{"formula": "tetragonal TiCo2Al5", "sg": "I4/mmm, no. 139", "case": "neutral Co-on-Al antisite (CoAl) (12-fold site), 32-atom supercell, elemental reference states", "xc": "vdW-DF2", "remark": "doubtful: it includes the strain energy of another functional's geometry", "formation energy [eV]": 0.33}